Calculated properties

r²SCAN+rVV10 gives C8H16Cl2S2Se (space group C2/c, No. 15) an average QTAIM atomic volume of C of 8.9 Å³, an average QTAIM atomic volume of H of 6.1 Å³, an average QTAIM atomic volume of Se of 24.3 Å³, an average QTAIM atomic volume of S of 21.7 Å³ and an average QTAIM atomic volume of Cl of 29.8 Å³.
r²SCAN+rVV10 gives SrCaCdAs2 (space group Cmc21, No. 36) an energy above the hull (EAH) of 0.0 meV atom⁻¹, an atomization energy per atom of 3.49 eV atom⁻¹ and a crystal density of 4.92 g cm⁻³.
r²SCAN+rVV10 gives PaOAt2 (space group R3m, No. 160) a m*_DOS (electrons) of 1.1 mₑ, a 300 K effective density of conduction-band states NC of 3e+19 cm⁻³, an energy of the next same-spin conduction band above the lowest conduction band of 0.18 eV, an absolute energy difference between the majority- and minority-spin conduction band edges of 0.19 eV, an effective hole mass of 0.49 mₑ and a density of states effective mass of holes of 1.2 mₑ.
r²SCAN+rVV10 predicts that BaPdBi2 (space group Cmmm, No. 65) has a formation energy per atom of -0.71 eV atom⁻¹.
DFT-r2SCAN predicts that SrPtGe2 (space group R-3m, No. 166) has an interband contribution to ε2 at 3 eV of 7.7 and an interband contribution to ε2 at 5 eV of 8.6.
DFT-r2SCAN gives Mn2CoB2 (space group P4/mbm, No. 127) a ratio of absorption cross-section to particle volume for a small sphere suspended in water at wavelengths of 400 to 700 nm of 13 μm²/μm³ and a ratio of absorption cross-section to particle volume for a small sphere suspended in water at wavelengths of 700 to 1350 nm of 5.0 μm²/μm³.
r²SCAN+rVV10 gives C21H14ClNO (space group P-1, No. 2) an effective mass of electrons at an angle of 18° to the crystallographic a axis of 4.7 mₑ, an effective mass mn* for electrons 13° away from [101] of 6.6 mₑ and an electron effective mass at 4° from the normal to the ac plane of 9.8 mₑ.
DFT-r2SCAN predicts that BaAg2ZnGa (space group Imm2, No. 44) has a Re εr at 633 nm wavelength of -11 and an imaginary part of the dielectric constant at a wavelength of 633 nm of 17.